crystal	symmetry	functional	remark	result
Pd(100) [Fm-3m]/BaZrO3(100) [Pm-3m] stack	-	r²SCAN+rVV10	this method failed a lab check: work of separation	work per unit area to separate the interface into two free surfaces 1.49 J m-2
tetragonal MnFeB2	I41md, tetragonal	DFT (r2SCAN)	-	B0 243 GPa
NbC(100) [Fm-3m]/Co2Al9(001) [P21/c] stack	-	r²SCAN+rVV10	-	work per unit area to separate the interface into two free surfaces 2.15 J m-2; shortest film–substrate distance 2.18 Å; contact potential -0.428 eV
monoclinic YBiHf2O8	P2, monoclinic	DFT (r2SCAN)	-	B0 126 GPa
SrSb2O6(11-20) [P-31m] covered by Ta5N6(0001) [P63/mcm], lattice match 3	-	r²SCAN+rVV10 with HSE06 band edges	this method failed a lab check: a barrier's change between two metals on one substrate	barrier height ΦBn 1.97 eV; barrier height ΦBp 2.88 eV
CuS2(110) [Pa-3]/Li2Te(110) [Fm-3m] stack, lattice match 2	-	r²SCAN+rVV10	this method failed a lab check: work of separation	work per unit area to separate the interface into two free surfaces 0.499 J m-2
ScSi/InAs(110) metal-semiconductor junction	-	r²SCAN with HSE06 band edges	this method failed a lab check: a barrier's change between two contacts on one III–V crystal; this method failed a lab check: a barrier's change between two nitrides or other such compounds on Si or Ge	barrier height ΦBn -0.376 eV; barrier height ΦBp 0.625 eV
orthorhombic Nb2PS	Pmm2, orthorhombic	DFT (r2SCAN)	-	ρ_calc 6.53 g/cm3; E_hull (compound itself excluded from the hull) 26 meV atom⁻¹; E_coh 5.94 eV/atom; density of states at the Fermi energy 0.50 per eV per atom
I-42m Zr3GeO8(001) on R-3m Cs2O(0001)	-	r²SCAN+rVV10	-	work per unit area to separate the interface into two free surfaces 0.364 J m-2; shortest film–substrate distance 3.29 Å
Ca2Si(001) [Pnma]/SrSi6N8(010) [Imm2] heterostructure	-	r²SCAN+rVV10 with HSE06 band edges	-	valence-band offset (Ca2Si minus SrSi6N8) 2.20 eV; conduction-band offset (Ca2Si minus SrSi6N8) -1.56 eV
Cr3C2(001) [Pnma]/BaSnO3(110) [Pm-3m] stack	-	r²SCAN+rVV10	-	shortest film–substrate distance 1.83 Å; interface dipole 0.330 eV
Ta2W2Re	I4/mmm	DFT (r2SCAN)	-	B0 288 GPa